{"compound": "Ti2MoNi9", "space_group": "P4/mmm", "system": "neutral Ni-on-Ti antisite, 48-atom cell", "method": "DFT-HSE06", "electronic DOS in a window of about ±0.4 eV centered on the Fermi energy [states/eV per atom]": 0.601}
{"compound": "IrPd2Te6", "space_group": "P-31m", "system": "(10-10) surface, 12.3 Å film", "method": "DFT-PBEsol", "work function φ [eV]": 4.77}
{"compound": "monoclinic Ni8Cu3", "space_group": "C2/m", "method": "PBEsol+DMFT", "max. long-lived d moment (PM state) [μB]": 0.305, "largest instantaneous d-shell moment m_inst [μB]": 1.029, "effective mass enhancement": 2.204}
{"compound": "AuCu4Sn3", "space_group": "Pmm2", "method": "DFT-r2SCAN", "unit cell dimension a [angstrom]": 4.167, "b-axis lattice constant [angstrom]": 5.006, "c-axis lattice parameter [angstrom]": 6.915}
{"compound": "orthorhombic Pb5S2SeTe2", "space_group": "Imm2", "method": "DFT (LDA)", "remark": "doubtful: the gap is so narrow that the bands may be inverted", "hole effective mass (harmonic mean over directions) [m₀]": 0.116}
{"compound": "monoclinic Hg3ZnSe2Te2", "space_group": "Pm", "method": "DFT-r2SCAN", "unit cell dimension a [angstrom]": 7.685, "b-axis lattice constant [angstrom]": 4.393, "c-axis lattice parameter [angstrom]": 7.724}
{"compound": "tetragonal Hf5In3(110) surface", "space_group": "P4/mmm", "system": "6.5-Å-thick slab", "method": "DFT-r2SCAN", "electronic DOS in a window of about ±0.2 eV centered on the Fermi energy [states/eV per atom]": 1.120}
{"compound": "Ti4RuCoCu2", "space_group": "P4mm", "system": "(110) surface, 8.6 Å film", "method": "DFT-PBEsol", "electronic DOS in a window of about ±0.2 eV centered on the Fermi energy [states/eV per atom]": 0.946, "electron spin polarization in an energy window around E_F [%]": -0.31, "max. atomic spin moment m_s [μB]": 0.770}
{"compound": "HfAgZn", "space_group": "I4mm", "system": "(110) surface, 10.8 Å film", "method": "r2SCAN+rVV10", "electronic DOS in a window of about ±0.2 eV centered on the Fermi energy [states/eV per atom]": 0.595}
{"compound": "monoclinic PtSbAs", "space_group": "P21/c", "method": "DFT-PBEsol", "bulk modulus [GPa]": 128}
{"compound": "trigonal TaW3S7Te", "space_group": "P3m1", "system": "Br substituting for S (Br_{S}) (site 4 of 7), 1 out of 28", "method": "r2SCAN+rVV10", "electronic DOS in a window of about ±0.4 eV centered on the Fermi energy [states/eV per atom]": 0.272}
{"compound": "trigonal RbAg3Se2", "space_group": "P-3m1", "method": "B3LYP", "calculated widest gap in the density of states around E_F [eV]": 2.953, "calculated energy gap between occupied and unoccupied states [eV]": 2.953}